Calculated properties

Task: estimate the r2SCAN+SOC result for Hf3ZrN2 (space group P-3m1).
Answer: density of states within about 0.4 eV of the Fermi level 0.599 states/eV per atom

Task: estimate the r²SCAN result for CuHg2GaTe4 (space group I-42m).
Answer: energy of formation -0.26 eV/atom

Task: estimate the HSE06 result for Pb2HgS2I2 (space group C2/m).
Answer: volume 34.1 Å³/atom

Task: estimate the r²SCAN result for a neutral Ga interstitial in In2Ga2AlN5 (space group Cm) (30-atom cell, from the pure elements).
Answer: defect formation energy 6.75 eV

Task: estimate the TM result for neutral V(Na) in sodium tetrabromogallate (space group Pnma) (24-atom cell).
Answer: calculated widest gap near the Fermi level 3.763 eV and calculated gap between filled and empty levels 0.000 eV

Task: estimate the r²SCAN result for the (100) surface of La7Bi3N2 (space group Cmmm) (7.7 Å film).
Answer: surface energy 0.70 J/m2

Task: estimate the optB88-vdW result for SrCuBiSe3 (space group P21/m).
Answer: calculated smallest direct gap 0.555 eV

Q: What does MACE-MPA-0 (machine-learned potential) give for O(C) in Hf4AuZnC2 (space group P-6m2) (1 in 8)?
A: The substitution energy is -2.82 eV.

Task: estimate the r2SCAN+rVV10 result for the (101) surface of TiBi2 (space group I4/mcm) (11.2 Å film).
Answer: density of states within about 0.2 eV of the Fermi level 0.629 states/eV per atom

Q: What does r2SCAN+D3(BJ)-ATM give for AuAlS2 (space group P2/c)?
A: The calculated widest gap near the Fermi level is 0.933 eV and the calculated gap between filled and empty levels is 0.933 eV.

Task: estimate the PBEsol result for Pt(Ir) in Hf2IrAl3 (space group P63/mmc) (1 in 6).
Answer: density of states within about 0.4 eV of the Fermi level 0.819 states/eV per atom

Task: estimate the r²SCAN result for Sn(P) in GaBPSb (space group P3m1) (1 in 9) (remark: doubtful).
Answer: substitution energy 2.23 eV

Q: What does PBEsol give for Ir(Co) (site 5 of 7) in Co7NiSiGe3 (space group Pm) (1 in 14)?
A: The density of states within about 0.4 eV of the Fermi level is 0.980 states/eV per atom, the spin polarisation near the Fermi level is -14.69 %, the net spin moment of the cell is 4.885 μB and the largest spin moment on one atom is 0.558 μB.

Task: estimate the r²SCAN result for CsHg2TlTeSe3 (space group P1).
Answer: energy of formation -0.51 eV/atom

Task: estimate the vdW-DF2 result for Ga8P4AsNSb2 (space group Cm).
Answer: density of states within about 0.4 eV of the Fermi level 0.101 states/eV per atom

Task: estimate the HSE06 result for neutral Ba(La) in BaLaAuTe3 (space group P21/m) (24-atom cell).
Answer: calculated gap between filled and empty levels 0.000 eV